formula; space group; case; method; remark; result
Sn_Ga-H complex near the a-HfO2/a-InGa3Zn2O8 interface; -; 1.2 Å deep in a-InGa3Zn2O8, measured from interface 1; HSE06; "one site in one model; one charge is only metastable; includes a wider rearrangement of the stack; this method missed its lab check"; (+2/+1) charge transition level above the VBM of amorphous InGa3Zn2O8 4.64 eV
V adatom on Pd(111); -; -; transition-state theory on r2SCAN+rVV10 with PBEsol's prefactor; "this method missed its lab check on barriers; functionals disagree on its spin; the slab's magnetism may be an artefact; only a scale, as the barrier is under 3 kT"; "hopping rate per path in the easiest direction at 250 °C 3.3e+11 s⁻¹; hopping rate per path in the easiest direction at 400 °C 6.1e+11 s⁻¹"
4H-silicon carbide; -; Al dopant on a Si site adjacent to a native C interstitial (Al_Si–C_i), 4H polytype, +3 charge state, Si site with 4 C neighbors at 1.88–1.89 Å; r2SCAN; -; "net Bader charge of one carbon atom located 1.0 Å from the centre of the defect -0.97 e; net Bader charge of one carbon atom located 1.4 Å from the centre of the defect -1.13 e; net Bader charge of one carbon atom located 2.0 Å from the centre of the defect -1.00 e; average net Bader charge of 2 carbon atoms at a distance of 2.2 Å from the defect centre -2.78 e; average net Bader charge of 2 silicon atoms at a distance of 3.0 Å from the defect centre 2.73 e; net Bader charge of one carbon atom located 3.0 Å from the centre of the defect -2.79 e"
amorphous In-Ga-Zn oxide (In:Ga:Zn = 3:2:1); -; "In atom (bonded to 6 O; 2.42 Å from the defect) at an O vacancy (charge +2; the missing O was bonded to 3 In; nearest metals In at 2.0 Å, In at 2.3 Å, In at 2.4 Å, Ga at 3.1 Å and Ga at 3.4 Å)"; r2SCAN; "such values missed their lab check, which had only other elements; a learned potential made the glass"; "¹¹⁵In quadrupolar coupling constant C_Q 98 MHz; EFG asymmetry parameter η 0.86"
C-type yttrium oxide; -; Ca dopant on an Y site adjacent to a Ge dopant on an Y site (Ca_Y–Ge_Y), charge +2, spin 1, on the Y site with 6 O at a mean 2.28 Å and the Y site with 6 O at a mean 2.28 Å, about C1 symmetry, nucleus: Y with 6 O at 2.20 to 2.46 Å, 4.7 Å from the atom with the most spin; HSE06; the isotropic part lacks core polarization; "A_iso(⁸⁹Y) 4.18 MHz; ⁸⁹Y uniaxial hyperfine constant (A∥ − a_iso)/2 0.08 MHz"
low-cristobalite SiO2(101) (single-silanol coverage: 4.9 nm⁻²); -; "band of the Si-O stretch of OH bonded to Si (mixed with the bend of OH bonded to Si; motion of the slab's own bonds; 6 modes per cell) at the reacting site before the step O-H* + HfCp(NMe2)3 → O-Hf(C5H5)(NMe2)2* + HNMe2, 1.6 nm² per periodic cell"; PBEsol; "not checked against measurements; rough, from few k-points"; in-plane infrared intensity Ix + Iy per cell 790 km/mol
vanadium nitride (VN); No. 187; vacancy-mediated migration of Ir, N-site species + V_N pair, chemical-potential range cut off by elemental precipitation or spontaneous vacancies, stability against other compounds not imposed; optB86b-vdW on r2SCAN geometries; "the same calculation in r2SCAN missed its lab check; may not be converged with the cell's size; an upper bound; diffusion in real samples may be far faster"; "diffusion activation energy at the equilibrium vacancy concentration under V-rich conditions 3.39 eV; diffusion activation energy at the equilibrium vacancy concentration under N-rich conditions 6.12 eV"
homogeneous gas reaction in which IrCl3 oxidatively adds CH3OH to afford IrH(CH3O)Cl3; -; -; ωB97M-V//ωB97X-D3(BJ); "this method missed its lab check on transition metals' reaction enthalpies; strong spin-orbit coupling is left out"; "reaction enthalpy ΔHr (298 K) -10.0 kJ/mol; reaction Gibbs energy ΔrG at 100 °C and 1 bar 51.5 kJ/mol; reaction Gibbs energy ΔrG at 200 °C and 1 bar 67.9 kJ/mol; reaction Gibbs energy ΔrG at 300 °C and 1 bar 83.9 kJ/mol; reaction Gibbs energy ΔrG at 400 °C and 1 bar 99.6 kJ/mol"